| Crystal | Space group | System | Functional | Result | experiment |
|---|---|---|---|---|---|
| Ag1 Ga1 Se4 Zn2 | I4̄2m, #121 | neutral Se monovacancy, Se-rich | r2SCAN | formation energy E_f 2.80 eV | - |
| Al2 In1 P3 | Cc, #9 | - | r2SCAN | volumetric mass density 3.29 g cm⁻³; signed distance to the hull of all other phases (positive above) 3 meV atom⁻¹; atomisation energy per atom 3.92 eV atom⁻¹ | - |
| Na4 O6 | Cc, #9 | - | HSE06 | volume per atom 12.8 Å³/atom | - |
| BaW31 | Fm-3m | - | PBEsol | bulk elastic modulus 298 GPa | - |
| Os1 Pt4 Th5 | I4/m, #87 | - | r2SCAN+rVV10 | shear elastic modulus 28 GPa; Young's modulus 77 GPa | - |
| Bi4 Ge1 S7 | P3̄m1, #164 | - | r2SCAN | electron effective mass for density of states calculations 0.40 mₑ; hole DOS mass 0.52 mₑ; ⟨mh*⟩ (r²SCAN) 0.48 mₑ; minimum interband spacing to the next-higher band over near-edge electron states 0.09 eV; effective electron mass mn* in the direction of lowest mass 0.19 mₑ; heaviest principal electron mass 10.55 mₑ | - |
| O5 Pb2 U1 | C2/c, #15 | - | a fit to the RPA's screening (on r2SCAN's bands) | inverse screening length 1.32 Å⁻¹ | - |
| Nb1 Ni1 O4 | C2/m, #12 | - | r2SCAN | bulk elastic modulus 171 GPa | - |
| Ag2CuTaTe4 | P-42m | - | HSE06 | theoretical lowest direct bandgap 2.26 eV | - |
| Ag1 Cu1 In2 Se4 | I4̄, #82 | (102) surface | r2SCAN+rVV10 | surface energy γ 0.54 J/m² | - |
| ilmenite-type LiNbO3 | R-3 | - | G0W0 with spin-orbit coupling | theoretical electronic band gap 6.03 eV | LiNbO3 (R3c): band gap 4.0 eV (approximate value) |
| As16 Ba12 Na15 W1 | P1, #1 | - | HSE06 | theoretical electronic band gap 0.47 eV | - |